{"formula": "isolated ZnO(0001) slab of 7 cation planes built from the P6_3mc wurtzite phase", "case": "2×2 supercell, 2 OH⁻ added on the face P points toward and 2 H⁺ on the opposite face, 1 substitutional Ca_Zn per 36 Å² in the middle layers", "xc": "r2SCAN+rVV10", "remark": "not checked against measurements", "average effective coordination number of Ca": 4.0, "average bond length around calcium [Å]": 2.164, "mean QTAIM charge of Ca [e]": 1.52, "average change in host bond vectors far from the dopant sites [Å]": 0.02}